With GGA-PBEsol, we obtain for a sheet of Al4TeSe2S (remark: without LO-TO splitting) a maximum zone-center phonon frequency (no LO-TO splitting) of 455 cm-1.